Calculated properties

| compound | space group | functional | result |
|---|---|---|---|
| ZrMo2Al4 | I4/mmm | DFT (r2SCAN) | ⟨V_Bader⟩(Zr) 16.1 Å3; ⟨V_Bader⟩(Mo) 21.8 Å3; ⟨V_Bader⟩(Al) 13.8 Å3 |
| BaAg3Zn | P63/mmc | DFT (r2SCAN) | ⟨V_Bader⟩(Ba) 26.1 Å3; ⟨V_Bader⟩(Ag) 25.3 Å3; ⟨V_Bader⟩(Zn) 16.4 Å3 |
| La2TcPt3Si4 | P-4m2 | DFT (r2SCAN) | ⟨V_Bader⟩(La) 20.0 Å3; ⟨V_Bader⟩(Tc) 18.9 Å3; ⟨V_Bader⟩(Pt) 23.7 Å3; ⟨V_Bader⟩(Si) 12.9 Å3 |
| GeV4Se8 | I-4m2 | DFT (r2SCAN) | ⟨V_Bader⟩(Ge) 17.7 Å3; ⟨V_Bader⟩(V) 10.6 Å3; ⟨V_Bader⟩(Se) 27.5 Å3 |
| paraelectric LiTaO3 | - | DFT (r2SCAN) | ⟨V_Bader⟩(Li) 3.3 Å3; ⟨V_Bader⟩(Ta) 8.9 Å3; ⟨V_Bader⟩(O) 13.6 Å3 |
| C8H7N3O | P2_1/c | r2SCAN+rVV10 | ⟨V_Bader⟩(C) 9.9 Å3; ⟨V_Bader⟩(H) 5.4 Å3; ⟨V_Bader⟩(O) 16.5 Å3; ⟨V_Bader⟩(N) 14.0 Å3 |
| Na3Ce3GeS8 | R-3m | r2SCAN+rVV10 | ⟨V_Bader⟩(Na) 9.4 Å3; ⟨V_Bader⟩(Ce) 19.0 Å3; ⟨V_Bader⟩(Ge) 16.4 Å3; ⟨V_Bader⟩(S) 32.7 Å3 |
| Sc4Pd9Al24 | P-1 | DFT (r2SCAN) | ⟨V_Bader⟩(Sc) 12.2 Å3; ⟨V_Bader⟩(Pd) 33.7 Å3; ⟨V_Bader⟩(Al) 10.6 Å3 |
| PtCu3Zn | C2/m | DFT (r2SCAN) | ⟨V_Bader⟩(Pt) 18.4 Å3; ⟨V_Bader⟩(Cu) 11.3 Å3; ⟨V_Bader⟩(Zn) 11.1 Å3 |
| ErAgSn | P-62m | DFT (r2SCAN) | ⟨V_Bader⟩(Er) 17.7 Å3; ⟨V_Bader⟩(Ag) 22.4 Å3; ⟨V_Bader⟩(Sn) 28.8 Å3 |
| Hg(SeH)Br | Cm | r2SCAN+rVV10 | ⟨V_Bader⟩(Hg) 26.3 Å3; ⟨V_Bader⟩(H) 6.8 Å3; ⟨V_Bader⟩(Se) 28.6 Å3; ⟨V_Bader⟩(Br) 37.5 Å3 |
| MnRu5Ga4 | P4/mmm | DFT (r2SCAN) | ⟨V_Bader⟩(Mn) 9.9 Å3; ⟨V_Bader⟩(Ru) 16.2 Å3; ⟨V_Bader⟩(Ga) 10.8 Å3 |
| Ti6CrGa5 | Immm | DFT (r2SCAN) | ⟨V_Bader⟩(Ti) 12.0 Å3; ⟨V_Bader⟩(Cr) 16.5 Å3; ⟨V_Bader⟩(Ga) 19.7 Å3 |
| Sr2SnS5 | P21212 | DFT (r2SCAN) | ⟨V_Bader⟩(Sr) 18.2 Å3; ⟨V_Bader⟩(Sn) 16.4 Å3; ⟨V_Bader⟩(S) 27.6 Å3 |
| Rh4PtB2 | Ima2 | DFT (r2SCAN) | ⟨V_Bader⟩(Rh) 14.2 Å3; ⟨V_Bader⟩(Pt) 17.1 Å3; ⟨V_Bader⟩(B) 5.8 Å3 |
| LiGa(SeO3)2 | I-42d | DFT (r2SCAN) | ⟨V_Bader⟩(Li) 3.1 Å3; ⟨V_Bader⟩(Ga) 6.9 Å3; ⟨V_Bader⟩(Se) 17.0 Å3; ⟨V_Bader⟩(O) 15.0 Å3 |